Calculated properties

tetragonal perovskite PbTiO3, -1% biaxial strain in the (110) plane / PBEsol (remark: doubtful) / unit-cell parameter c: 4.216 Å / minimum first-shell distance around Ti: 1.770 Å [experimental value: unstrained PbTiO3 (tetragonal, P4mm): a = 3.904, c = 4.151 Å]
orthorhombic CuSn4 in Ccce, #68, +3% biaxial strain in the (010) plane, other dimensions held / PBEsol (remark: doubtful: the k-mesh, or the interpolation on it, may be too coarse) / average in-plane stress (tensile positive): 3.672 GPa